First-principles data

At the GGA-PBEsol level, Se-site As (AsSe) in a sheet of GaSe (1 in 18) shows a net spin moment of the cell of 1 μB and a largest spin moment on one atom of 0.160 μB. At the HSE level, Mo substituting for Hf in HfTa2N (P4/nmm) (1 in 8) shows a density of states within about 0.4 eV of the Fermi level of 0.469 states/eV per atom. At the r²SCAN level, LaAuAl (Imm2) shows a density of states within about 0.4 eV of the Fermi level of 0.558 states/eV per atom. According to PET-OMat-S (machine-learned potential), a neutral vacant W site (VW) (site 2 of 2) in Hf<sub>2</sub>ZrW<sub>3</sub>C<sub>6</sub> (C2/m, monoclinic) (24-atom cell, from the pure elements) has a formation energy of 3.39 eV. According to GW (G0W0@HSE06), La<sub>2</sub>WO<sub>6</sub> (P2<sub>1</sub>/c, monoclinic) has a calculated widest gap near the Fermi level of 5.423 eV and a calculated gap between filled and empty levels of 5.423 eV. At the r²SCAN level, a neutral native Ag interstitial (Ag<sub>i</sub>) in CsAg<sub>3</sub>Br<sub>6</sub> (P1, triclinic) (30-atom cell) (remark: doubtful: a missing or small moment may come from starting with too little spin, or none) shows a calculated gap between filled and empty levels of 0.000 eV. According to r2SCAN+SOC, Mg<sub>3</sub>Hf<sub>2</sub>TaN<sub>6</sub> (C2/m, monoclinic) has a density of states within about 0.4 eV of the Fermi level of 0.161 states/eV per atom. At the rMS-RPBEl level, a neutral Mg vacancy in Mg2LaZn4 (I4/mmm) (28-atom cell, from the pure elements) (remark: doubtful: it includes the strain energy of another functional's geometry) shows a formation energy of 0.64 eV. According to SG4, Si-site Sn (SnSi) in Y<sub>2</sub>Fe<sub>2</sub>CSi<sub>2</sub> (C2/m, monoclinic) (1 in 8) has a density of states within about 0.4 eV of the Fermi level of 0.508 states/eV per atom. At the optB88-vdW level, Co-site Pt (Pt<sub>Co</sub>) in V<sub>2</sub>Mn<sub>3</sub>CoSi<sub>2</sub> (R3m, rhombohedral) (1 in 4) shows a density of states within about 0.4 eV of the Fermi level of 0.571 states/eV per atom. At the SevenNet-0 (machine-learned potential) level, Mg<sub>2</sub>ZnCdS<sub>4</sub> (Cm, monoclinic) shows a formation energy of -1.06 eV per atom. At the GGA-PBEsol level, ScZr<sub>4</sub>Co<sub>5</sub> (P4/mmm, tetragonal) (remark: without LO-TO splitting) shows a highest zone-center phonon frequency of 268 cm⁻¹. According to r²SCAN, a neutral vacant Rh site (VRh) (site 3 of 3) in La<sub>2</sub>Rh<sub>4</sub>Ga<sub>3</sub>Al (P-4m2, tetragonal) (30-atom cell) has a mean outward shift of the defect site's first shell of neighbours of -0.011 Å and a largest shift of a host atom of 0.074 Å. According to LAK, Si-site Al (AlSi) in Li<sub>2</sub>SiO<sub>3</sub> (Cmc2<sub>1</sub>, orthorhombic) (1 in 6) (remark: doubtful: it includes the strain energy of another functional's geometry) has a substitution energy of 2.56 eV. At the HSE level, the (10-11) surface of Hf<sub>2</sub>CN<sub>4</sub> (P-3m1, trigonal) (14.2 Å film) shows a surface energy of 0.96 J/m². According to GGA-PBEsol, marcasite-type RuN<sub>2</sub> has a volume of 8.8 Å³ per atom. At the PET-OMat-S (machine-learned potential) level, the (11-20) surface of W<sub>4</sub>Mo<sub>3</sub> (R3m, rhombohedral) (6.7 Å film) shows a surface energy of 3.07 J/m². According to HSE06+D3(BJ), a neutral native Se interstitial (Se<sub>i</sub>) in Sn<sub>2</sub>Pt<sub>3</sub>S<sub>2</sub>Se<sub>8</sub> (P3m1, trigonal) (45-atom cell, from the pure elements) (remark: doubtful: it includes the strain energy of another functional's geometry) has a formation energy of 1.08 eV. At the r²SCAN level, Ta-site Pb (Pb<sub>Ta</sub>) in C15 Laves phase TaV<sub>2</sub> (1 in 8) shows a density of states within about 0.4 eV of the Fermi level of 1.003 states/eV per atom. At the LDA+U level, In-site Nb (NbIn) in InN (F-43m, cubic) (1 in 16) (remark: doubtful: the moment doesn't fit the electron count, so bands are partly filled on this k-mesh) shows a net spin moment of the cell of 0.571 μB and a largest spin moment on one atom of 0.033 μB. At the r²SCAN level, Ta3Nb3S8 (Pm) shows a density of 6.618 g/cm³, a mean distance to the nearest neighbour of 2.476 Å, a lattice constant a of 9.628 Å, a lattice constant b of 3.369 Å, a lattice constant c of 9.629 Å and a β of the conventional cell of 120.0 °. At the MACE-MPA-0 (machine-learned potential) level, Zn-site Cu (CuZn) (site 1 of 3) in Cd<sub>5</sub>Zn<sub>3</sub>Se<sub>6</sub>Te<sub>2</sub> (R3m, rhombohedral) (1 in 9) shows a substitution energy of 0.96 eV. According to HSE, the (11-20) surface of SrGeF<sub>6</sub> (R-3m, rhombohedral) (10.7 Å film) has an electron affinity of 2.78 eV. According to HSE, the (100) surface of Al<sub>2</sub>BP<sub>3</sub> (Imm2, orthorhombic) (3.6 Å film) has a surface energy of 0.74 J/m². According to BEEF-vdW, the (100) surface of ScBiS3 (P21/m) (12.2 Å film) has an ionization potential of 6.84 eV. At the PBEsol+D3 level, a neutral vacant Ga site (VGa) (site 3 of 6) in Ga<sub>6</sub>AlSb<sub>7</sub> (P1, triclinic) (28-atom cell) shows a calculated gap between filled and empty levels of 0.000 eV. At the HSE level, NiCu<sub>4</sub>Al<sub>2</sub> (Cm, monoclinic) (remark: doubtful: it includes the strain energy of another functional's geometry) shows a formation energy of -0.21 eV per atom. At the HSE level, Li substituting for Si in reidite (ZrSiO4) (I41/a) (1 in 4) shows a calculated widest gap near the Fermi level of 3.455 eV, a calculated gap between filled and empty levels of 0.328 eV, a net spin moment of the cell of 3 μB and a largest spin moment on one atom of 0.660 μB. When undoped ZrSiO4 (body-centred tetragonal, I41/amd) is measured, the band gap is 6.5 eV (approximate experimental value). At the HSE level, the (010) surface of HfH<sub>2</sub>Se<sub>2</sub> (C2/m, monoclinic) (11.4 Å film) shows an electron affinity of 4.50 eV. According to HISS, the (0001) surface of MgGa<sub>2</sub> (P6<sub>3</sub>/mmc, hexagonal) (3.4 Å film) has a calculated band gap of 0.00 eV. At the r2SCAN+D4+SOC level, Te-site Sb (SbTe) (site 1 of 6) in MgCd<sub>3</sub>Hg<sub>2</sub>Te<sub>6</sub> (P1, triclinic) (1 in 12) (remark: doubtful: it includes the strain energy of another functional's geometry) shows a substitution energy of 1.71 eV. At the r²SCAN level, Ti<sub>4</sub>MoAl<sub>3</sub> (Cm, monoclinic) shows a lattice constant a of 9.917 Å, a lattice constant b of 9.188 Å and a lattice constant c of 2.831 Å.